| compound | system | theory | remark | quadrupole coupling C_Q of ⁶⁷Zn [MHz] |
|---|---|---|---|---|
| amorphous ternary oxide containing gallium and zinc in a mole ratio of 1 to 5 | Zn atom (bonded to 3 O; to 4 O without the defect; 1.49 Å from the defect) at an O vacancy (charge 0; the missing O was bonded to 1 Ga and 2 Zn; nearest metals Ga at 1.5 Å, Zn at 1.5 Å, Zn at 1.8 Å, Ga at 3.1 Å and Zn at 3.2 Å) | HSE06 on r2SCAN geometries | such values missed their lab check; a learned potential made the glass | 7.3 |